Computed values

[r2SCAN+rVV10] antimonselite (antimony selenide), Ge substitutional on Se, on the 4c site with 3 Sb neighbours at a mean 2.87 Å: distance from the Ge atom to its nearest neighbour, Se (charge +4) = 2.51 Å, displacement of the Ge atom from the lattice site (charge +4) = 1.78 Å, distance from the Ge atom to its nearest neighbour, Se (charge +2) = 2.45 Å, displacement of the Ge atom from the lattice site (charge +2) = 0.63 Å, distance from the Ge atom to its nearest neighbour, Se (charge 0) = 2.58 Å, displacement of the Ge atom from the lattice site (charge 0) = 0.76 Å
[DD-RSH-CAM] ordered Mg0.125Zn0.875Se in #216, Ge substitutional on Zn, an ordered alloy, on the 4b site with 4 Se neighbours at a mean 2.47 Å: distance from the Ge atom to its nearest neighbour, Se (charge +2) = 2.38 Å, displacement of the Ge atom from the lattice site (charge +2) = 0.00 Å, distance from the Ge atom to its nearest neighbour, Se (charge +1) = 2.52 Å, displacement of the Ge atom from the lattice site (charge +1) = 0.03 Å, distance from the Ge atom to its nearest neighbour, Se (charge 0) = 2.62 Å, displacement of the Ge atom from the lattice site (charge 0) = 0.16 Å